Simulation summary

When Ga4AlBN6 [R3] (+1% uniaxial strain along [0001]) is calculated with TASK, the computed smallest direct gap is 3.858 eV.
We ran MVS on monoclinic RbK2InCl4 (rubidium potassium indium chloride) [P2/m] (biaxially strained by +1.5% in the (001) plane) and found that its computed smallest direct gap is 3.877 eV.
When Mg3Hg2SSe4 [R3m] is calculated with r²SCAN, the computed smallest direct gap is 0.567 eV.
We ran PBEsol+D3 on rock-salt magnesium selenide [Fm-3m] (ε = -3% along [111], all other strain components zero) and found that its computed smallest direct gap is 2.659 eV. As measured, unstrained MgSe (zincblende, F-43m) has a band gap of 4.0 eV.
We ran DD-RSH-CAM on cubic NaKBr2 (sodium potassium bromide) [Fm-3m] and found that its computed smallest direct gap is 6.723 eV.
We ran GGA-PBEsol on orthorhombic MgCaSrAsP [Cmc21] and found that its computed smallest direct gap is 1.154 eV.
We ran HSE12s+SOC on monoclinic Pb4Ge2S3Se3 [C2/m] and found that its computed smallest direct gap is 0.356 eV.
We ran GGA-PBEsol on Sc2Hf2O7 [C2/m] (on the lattice of In2Hf2O7) and found that its computed smallest direct gap is 4.404 eV.
We ran r²SCAN on tetragonal Rh2Ti2AsP [P-4m2] (at the lattice parameters of Zr2Rh2AsP) and found that its computed smallest direct gap is 0.992 eV.
We ran HSE on rhombohedral Pb2CdSnTe4 (lead cadmium tin telluride) [R3m] and found that its computed smallest direct gap is 0.875 eV.
When SiGe [P-3m1] (+0.75% biaxial strain in the (0001) plane) is calculated with GGA-PBEsol (remark: doubtful: the gap is so narrow that the bands may be crossed or inverted), the computed smallest direct gap is 0.029 eV.
We ran HSEsol on tetragonal Ca2LiNTe [P4/mmm] and found that its computed smallest direct gap is 1.301 eV.
When Bi3SbSe2Te4 [R3m] is calculated with N12, the computed smallest direct gap is 0.502 eV.
We ran RS-DDH on trigonal CsLiCdS2 (cesium lithium cadmium sulfide) [P3m1] and found that its computed smallest direct gap is 3.044 eV.
We ran HSE on tetragonal InSc2N3 (indium scandium nitride) [I-4m2] and found that its computed smallest direct gap is 3.022 eV.
We ran TASK on trigonal Li2CaSe2 (lithium calcium selenide) [P-3m1] and found that its computed smallest direct gap is 5.237 eV.
We ran vdW-DF3-opt2 on RbCdAs [P4/nmm] (on the lattice of KCdAs) and found that its computed smallest direct gap is 0.304 eV.
We ran r²SCAN on Mg3BN3 [P4/mmm] (+1.2% uniaxial strain along [001]) and found that its computed smallest direct gap is 0.977 eV.
We ran DD-PBE0 on FrRb2TaO4 [I-42m] (+2% biaxial strain in the (001) plane, other dimensions held) and found that its computed smallest direct gap is 6.508 eV.
We ran DD-RSH-CAM on rhombohedral Ga3PO7 [R3m] (at the lattice parameters of Al3PO7) and found that its computed smallest direct gap is 8.619 eV.
We ran mBJ on monoclinic ScAgS2 (scandium silver sulfide) [C2] and found that its computed smallest direct gap is 2.271 eV.
When rhombohedral SnZrCl6 (tin zirconium chloride) [R-3] ([0001] axis strained uniaxially by +1.6%) is calculated with DD-r²SCANH, the computed smallest direct gap is 4.249 eV.
We ran M06-SX on Be2CuInS4 [I-42m] and found that its computed smallest direct gap is 3.195 eV.
When monoclinic arsenic triselenide (As2Se3) [C2/m] is calculated with GLLB-SC, the computed smallest direct gap is 1.174 eV. Experimentally, As2Se3 (phase not stated) has a smallest direct gap of 2.0 eV (single crystal, 300 K, optical absorption).
When trigonal lithium thioindate (LiInS2) [P-3m1] is calculated with SCAN0, the computed smallest direct gap is 4.421 eV. Experimentally, LiInS2 (Pna21) has a band gap of 3.6 eV.
We ran r²SCAN on trigonal Al2WO6 (aluminum tungsten oxide) [P-31m] (biaxially strained by -1.2% in the (0001) plane) and found that its computed smallest direct gap is 3.334 eV.
When monoclinic TiSnPtSe6 (titanium tin platinum selenide) [Cm] is calculated with HSE06+D3(BJ), the computed smallest direct gap is 0.831 eV and the hole effective mass (harmonic mean over directions) is 0.337 m₀.
When Ca3Te2Se [Immm] is calculated with HSE, the computed smallest direct gap is 2.977 eV, the hole effective mass (harmonic mean over directions) is 0.355 m₀, the GH is 27.99 GPa, the Young's modulus (Voigt–Reuss–Hill average) is 68.82 GPa, the isotropic Poisson ratio (VRH) is 0.229 and the speed of sound (longitudinal, polycrystalline) is 4.386 km s⁻¹.
When trigonal GeGaSbSe [P3m1] is calculated with LDA (VWN), the computed smallest direct gap is 0.456 eV.
We ran GW (G₀W₀@r²SCAN) on monoclinic SbSeCl [C2/m] and found that its computed smallest direct gap is 2.248 eV.
We ran PBEsol+D3(BJ) on Al2PSb [R3m] (-3% biaxial strain in the (10-10) plane) (remark: doubtful: the gap is so narrow that the bands may be crossed or inverted) and found that its computed smallest direct gap is 0.170 eV.
We ran HSE on tetragonal MgHg2Zn2Se5 (magnesium mercury zinc selenide) [I-4m2] and found that its computed smallest direct gap is 1.094 eV.